{"formula": "Hg3S2Se", "sg": "I-4m2", "xc": "DFT (PBEsol)", "ΔE relative to the P-4m2 ordered structure (22% unlike pairs) [meV/atom]": 0.668}